- bare (110)-oriented tungsten surface, surface W atom (bonded to 10 W, and to 2 C of the adsorbate; 0.1 Å above the adsorbate-free surface's top heavy atom) beside intact adsorbed Mo(C6H6)2, coverage 0.88 per nm²: r2SCAN on r2SCAN+rVV10 geometries (remark: partly dissociated, with a bond stretched by over 18%) initial-state Bader charge of W (no core hole) 0.29 e, atoms-in-molecules (AIM) charge on W with the core vacancy present and its charge counted -0.31 e